* Ti2AlN (space group P63/mmc): PBE E$_{form}$ -1.17 eV per atom
* YCo3NiB (space group P6/mmm): SevenNet-l3i5 (machine-learned potential) E$_{form}$ -0.36 eV per atom
* ordered Mg$_{0.4}$Zn$_{0.6}$S$_{0.6}$Se$_{0.4}$ (space group R3m, rhombohedral): PW91 (remark: doubtful: it includes the strain energy of another functional's geometry) E$_{form}$ -1.00 eV per atom
* ordered In$_{0.75}$Ga$_{0.25}$Sb$_{0.5}$P$_{0.5}$ (space group Amm2, orthorhombic): MACE-MPA-0 (machine-learned potential) E$_{form}$ -0.15 eV per atom
* ordered Hf$_{0.5}$Zr$_{0.5}$Br$_4$ (space group P2, monoclinic): PET-OMAD-S+D3(BJ) (machine-learned potential) E$_{form}$ -1.65 eV per atom
* NiAgAl$_2$ (space group R$\bar{3}$m, rhombohedral): WC E$_{form}$ -0.24 eV per atom
* skippenite (Bi2Se2Te) (space group R-3m), sheet, 1 layer: PBE+D3(BJ) E$_{form}$ -0.24 eV per atom
* Zn2NCl (space group R3m): PBE+D3(BJ) E$_{form}$ -0.31 eV per atom
* InGa2N3 (space group Cmc21): SevenNet-l3i5+D3(BJ) (machine-learned potential) E$_{form}$ -0.40 eV per atom
* lead sulfite, freestanding sheet: PBE E$_{form}$ -1.17 eV per atom
* ordered Zn$_{0.25}$Cd$_{0.75}$SeO$_3$ (space group P$\bar{1}$, triclinic): SevenNet-0 (machine-learned potential) E$_{form}$ -1.03 eV per atom
* ordered In$_{0.75}$Ga$_{0.25}$P$_{0.25}$As$_{0.75}$ (space group Pmm2, orthorhombic): PBEsol E$_{form}$ -0.22 eV per atom
* lithium metagermanate (space group Cmc2$_1$, orthorhombic): MACE-MPA-0+D3(BJ) (machine-learned potential) E$_{form}$ -2.18 eV per atom
* ordered Pb$_3$SnSe$_{1.5}$Te$_{2.5}$ (space group Amm2, orthorhombic): PBEsol E$_{form}$ -0.40 eV per atom
* CsTlIBr$_2$ (space group P4/mmm, tetragonal): LDA E$_{form}$ -1.35 eV per atom
* ordered AlP$_{0.5}$As$_{0.5}$ (space group Pmn2$_1$, orthorhombic): rSCAN (remark: doubtful: it includes the strain energy of another functional's geometry) E$_{form}$ -0.70 eV per atom